According to r²SCAN, a neutral B vacancy (V(B)) in trigonal HfB2 (space group P-3m1, No. 164) (54-atom cell) has an average outward breathing displacement of the defect's nearest neighbours of 0.074 angstrom and a maximum host-atom displacement of 0.074 angstrom.
According to r²SCAN, a neutral Cu vacancy in RuCuAl4 (space group I422) (24-atom cell) has an average outward breathing displacement of the defect's nearest neighbours of -0.025 angstrom and a maximum host-atom displacement of 0.075 angstrom.
According to PBEsol, a neutral Ti vacancy (next to 3 C and 3 N) in Ti2HfCN2 (space group P3m1) (24-atom cell) has an average outward breathing displacement of the defect's nearest neighbours of 0.079 angstrom and a maximum host-atom displacement of 0.107 angstrom.
At the PBEsol level, a neutral As-on-P antisite (next to 3 Al and 1 Ga) in Ga3Al2P2As3 (space group Cm) (30-atom cell) shows an average outward breathing displacement of the defect's nearest neighbours of 0.062 angstrom and a maximum host-atom displacement of 0.065 angstrom.
According to PBE, a neutral As vacancy (V(As)) in tetragonal Co2Cu2AsSb (space group P4mm, No. 99) (24-atom cell) has an average outward breathing displacement of the defect's nearest neighbours of -0.046 angstrom and a maximum host-atom displacement of 0.209 angstrom.
According to PBE, neutral Hf on the Ge site (Hf(Ge)) in tetragonal HfGeO4 (space group I41/a, No. 88) (24-atom cell) has an average outward breathing displacement of the defect's nearest neighbours of 0.176 angstrom and a maximum host-atom displacement of 0.180 angstrom.
At the PBEsol level, a neutral Cu vacancy in YCu3Te3 (space group R-3) (28-atom cell) shows an average outward breathing displacement of the defect's nearest neighbours of -0.041 angstrom and a maximum host-atom displacement of 0.250 angstrom.
At the PBEsol level, a neutral N vacancy (V(N)) (next to 1 Hf and 5 Ti) in monoclinic Ti4HfN5 (space group C2/m, No. 12) (30-atom cell) shows an average outward breathing displacement of the defect's nearest neighbours of 0.071 angstrom and a maximum host-atom displacement of 0.086 angstrom.
According to PBEsol, neutral Mn on the Al site (Mn(Al)) in Cu2Sb-type AlMnGe (24-atom cell) has an average outward breathing displacement of the defect's nearest neighbours of -0.025 angstrom and a maximum host-atom displacement of 0.087 angstrom.
According to r²SCAN, neutral Al on the Pd site (Al(Pd)) in delta-Al3Pd2 (30-atom cell) has an average outward breathing displacement of the defect's nearest neighbours of 0.051 angstrom and a maximum host-atom displacement of 0.175 angstrom.
At the PBE level, a neutral O vacancy (V(O)) (site 2 of 2) in tetragonal Al2CaSrO6 (space group P4/mmm, No. 123) (30-atom cell) shows an average outward breathing displacement of the defect's nearest neighbours of 0.176 angstrom and a maximum host-atom displacement of 0.209 angstrom.
According to PBEsol, neutral Al on the Ga site (Al(Ga)) (site 2 of 2) in monoclinic AlGa2BN4 (space group Pm, No. 6) (32-atom cell) has an average outward breathing displacement of the defect's nearest neighbours of -0.046 angstrom and a maximum host-atom displacement of 0.051 angstrom.